Computed values

Calculations on Ta3V3N4 in P4mm with PET-OMat-S (machine-learned potential) yield a single-crystal elastic constant C44 of 39.84 GPa, a Poisson's ratio (Voigt–Reuss–Hill average) of 0.354, a polycrystalline longitudinal elastic wave velocity vl of 6.110 km/s, a S-wave velocity of the polycrystalline material of 2.905 km/s and a θD from the mean sound velocity of 435.6 K.

Calculations on Rh3Ge2 in P-3m1 with PET-MAD-S 1.6 (machine-learned potential) yield a single-crystal elastic constant C44 of 94.21 GPa, a Poisson's ratio (Voigt–Reuss–Hill average) of 0.321, a polycrystalline longitudinal elastic wave velocity vl of 5.281 km/s, a S-wave velocity of the polycrystalline material of 2.712 km/s and a θD from the mean sound velocity of 367.2 K.

Calculations on Nb2Ru in P-3m1 with PET-OMAD-S (machine-learned potential) yield a single-crystal elastic constant C44 of 87.15 GPa, a Poisson's ratio (Voigt–Reuss–Hill average) of 0.339, a polycrystalline longitudinal elastic wave velocity vl of 5.621 km/s, a S-wave velocity of the polycrystalline material of 2.772 km/s and a θD from the mean sound velocity of 367.6 K.

With PET-OMAD-S (machine-learned potential), we obtain for CsKS in P4_2/mmc a single-crystal elastic constant C44 of 0.38 GPa, a Poisson's ratio (Voigt–Reuss–Hill average) of 0.430, a polycrystalline longitudinal elastic wave velocity vl of 2.629 km/s, a S-wave velocity of the polycrystalline material of 0.919 km/s and a θD from the mean sound velocity of 92.02 K.

Calculations on ScZnAsO in R-3m with MACE-MPA-0 (machine-learned potential) yield a single-crystal elastic constant C44 of 46.83 GPa, a Poisson's ratio (Voigt–Reuss–Hill average) of 0.324, a polycrystalline longitudinal elastic wave velocity vl of 5.252 km/s, a S-wave velocity of the polycrystalline material of 2.682 km/s and a θD from the mean sound velocity of 355.0 K.

Calculations on CdTiTeO6 in P312 with SevenNet-0 (machine-learned potential) yield a single-crystal elastic constant C44 of 25.39 GPa, a Poisson's ratio (Voigt–Reuss–Hill average) of 0.337, a polycrystalline longitudinal elastic wave velocity vl of 5.325 km/s, a S-wave velocity of the polycrystalline material of 2.639 km/s and a θD from the mean sound velocity of 376.4 K.

Calculations on La2CuNiSb2 in P-6m2 with PET-OMat-S (machine-learned potential) yield a single-crystal elastic constant C44 of 45.81 GPa, a Poisson's ratio (Voigt–Reuss–Hill average) of 0.288, a polycrystalline longitudinal elastic wave velocity vl of 4.145 km/s, a S-wave velocity of the polycrystalline material of 2.262 km/s and a θD from the mean sound velocity of 259.2 K.

With MACE-MPA-0 (machine-learned potential), we obtain for La2W4PbSiGe2C2 in I4mm a single-crystal elastic constant C44 of 57.66 GPa, a highest phonon frequency at q = 0 for the cell used in the calculation of 706.5 1/cm, a ΔH_mix relative to La2W4SiGe3C2 (I4mm) and La2W4Pb3SiC2 (I4mm) of -8.131 meV per atom, a Poisson's ratio (Voigt–Reuss–Hill average) of 0.293, a polycrystalline longitudinal elastic wave velocity vl of 4.485 km/s and a S-wave velocity of the polycrystalline material of 2.425 km/s.